{"formula": "AlCoY₃S₇", "sg": "P6₃, No. 173", "case": "neutral vacancy on the Y sublattice, 24-atom cell", "xc": "GGA-PBEsol", "remark": "doubtful: the moment doesn't fit the electron count, so bands are partly filled on this k-mesh", "net magnetic moment of the simulation cell (spin only) [μ_B]": 0.517, "highest spin moment of any atom [μ_B]": 0.137}
{"formula": "tetragonal TiSrO₃", "case": "Ir-for-Sr substitution, 1 in 8", "xc": "r²SCAN", "net magnetic moment of the simulation cell (spin only) [μ_B]": 3, "highest spin moment of any atom [μ_B]": 2.145}
{"formula": "ZnMn₆GeN₂", "sg": "P4/mmm, No. 123", "case": "Co-for-Zn substitution, 1 in 4", "xc": "HSE", "net magnetic moment of the simulation cell (spin only) [μ_B]": 89.83, "highest spin moment of any atom [μ_B]": 3.556}
{"formula": "MnNiSe2", "sg": "P-3m1", "case": "neutral Se-on-Ni antisite, 36-atom cell", "xc": "HSE", "remark": "doubtful", "net magnetic moment of the simulation cell (spin only) [μ_B]": 27.07, "highest spin moment of any atom [μ_B]": 4.400}
{"formula": "ZrMg₂O₄", "sg": "I4₁/amd, No. 141", "case": "Na-for-Mg substitution, 1 in 8", "xc": "r²SCAN", "net magnetic moment of the simulation cell (spin only) [μ_B]": 1, "highest spin moment of any atom [μ_B]": 0.148}
{"formula": "ZnPt₂Rh", "sg": "I4/mmm, No. 139", "case": "neutral vacancy on the Pt sublattice, 32-atom cell", "xc": "r²SCAN", "remark": "doubtful", "net magnetic moment of the simulation cell (spin only) [μ_B]": 7.247}
{"formula": "CoAsO4", "sg": "Imma", "case": "Sn substituting for As, 1 in 4", "xc": "OFR2", "net magnetic moment of the simulation cell (spin only) [μ_B]": 1, "highest spin moment of any atom [μ_B]": 0.180}
{"formula": "α-V₂O₅", "case": "Na-for-vanadium substitution, 1 in 8", "xc": "r²SCAN", "net magnetic moment of the simulation cell (spin only) [μ_B]": 2, "highest spin moment of any atom [μ_B]": 0.853}
{"formula": "BiAg₂O₃", "sg": "Pnn2, No. 34", "case": "Br-for-O substitution (site 1 of 3), 1 in 12", "xc": "r2SCAN+D3(BJ)-ATM", "net magnetic moment of the simulation cell (spin only) [μ_B]": 1, "highest spin moment of any atom [μ_B]": 0.168}
{"formula": "ZnCdSi₂As₄", "sg": "I4̄, No. 82", "case": "Au-for-Zn substitution, 1 in 8", "xc": "GGA-PBEsol", "remark": "doubtful", "net magnetic moment of the simulation cell (spin only) [μ_B]": 0.163, "highest spin moment of any atom [μ_B]": 0.020}
{"formula": "ZrCuI₆", "sg": "C2, No. 5", "case": "neutral vacancy on the I sublattice (next to 1 Zr), 32-atom cell", "xc": "r2SCAN+D3(BJ)", "net magnetic moment of the simulation cell (spin only) [μ_B]": 2.975, "highest spin moment of any atom [μ_B]": 0.352}
{"formula": "TaKO₃", "sg": "C2/m, No. 12", "case": "neutral vacancy on the O sublattice (site 2 of 3), 30-atom cell", "xc": "GGA-PBEsol", "net magnetic moment of the simulation cell (spin only) [μ_B]": 2}
{"formula": "ordered In₀.₂₅Ga₀.₇₅Se", "case": "neutral vacancy on the Ga sublattice (site 1 of 3) in a sheet, 32-atom cell", "xc": "GGA-PBEsol", "remark": "doubtful", "net magnetic moment of the simulation cell (spin only) [μ_B]": 0.242, "highest spin moment of any atom [μ_B]": 0.009}
{"formula": "Zr₃HfS₄Se₄", "sg": "P3, No. 143", "case": "Sb-for-S substitution (next to 1 Hf and 2 Zr), 1 in 12", "xc": "r2SCAN+rVV10", "net magnetic moment of the simulation cell (spin only) [μ_B]": 1, "highest spin moment of any atom [μ_B]": 0.303}
{"formula": "Al₆Ge₅", "sg": "R3̄c, No. 167", "case": "Cr-for-Al substitution, 1 in 24", "xc": "GGA-PBEsol", "remark": "doubtful: the moment doesn't fit the electron count, so bands are partly filled on this k-mesh", "net magnetic moment of the simulation cell (spin only) [μ_B]": 3.266, "highest spin moment of any atom [μ_B]": 3.020}
{"formula": "rutile NiF₂", "sg": "P4₂/mnm, No. 136", "case": "Cu-for-Ni substitution, 1 in 8", "xc": "r²SCAN", "net magnetic moment of the simulation cell (spin only) [μ_B]": 1, "highest spin moment of any atom [μ_B]": 1.741}